Calculated properties

Task: estimate the DFT-PBEsol result for Li2CuSb (F-43m) (-2% uniaxial strain along [111]).
Answer: hole effective mass (harmonic mean over directions) 0.152 mₑ, energy difference ΔE with respect to the unstrained lattice 3.093 meV per atom and uniaxial stress (+ tensile, − compressive) -3.109 GPa

Q: What does rev-vdW-DF2 give for Pb2MgS2Se (P-3m1)?
A: The hole effective mass (harmonic mean over directions) is 0.227 mₑ.